Calculated properties

1. Au₃Ag₂In (P2/m): PET-OMAD-S (machine-learned potential) (remark: doubtful) lowest zone-center optical phonon frequency (negative if imaginary) 46.57 cm-1
2. Sc₅GeS₄ (I4/m), (100) surface plane, 8.2 Å film: WC calculated bandgap energy 0.00 eV
3. Y₃As₂Bi (P-3m1), (10-10) surface plane, 7.2 Å film: SevenNet-0 (machine-learned potential) γ_surf 1.32 J/m^2
4. CaRuGa₂ (R-3m), neutral Ru vacancy (V_Ru), 32-atom cell: SOGGA DOS within ~0.4 eV of E_F 0.504 states/eV per atom
5. Fe₅Pt₂Ni (Pbam), neutral Fe vacancy (V_Fe) (site 3 of 3), 32-atom cell, from the pure elements: GGA-PBEsol formation energy E_f 1.78 eV
6. Ca3Ga2O6 (I4/mmm): GGA-PBEsol formation energy -2.51 eV per atom
7. TlCdInBr₆, slab cut parallel to the (11-20) plane, about 10 Å thick, with I for the outermost Br: HSE calculated lowest direct bandgap 3.494 eV
8. Sn₅Ge₂Si₅ (P1), substitutional Ga impurity at the Sn site (Ga_Sn) (site 1 of 5), 1 in 10: revTPSS (remark: doubtful: it includes the strain energy of another functional's geometry) substitutional energy -0.17 eV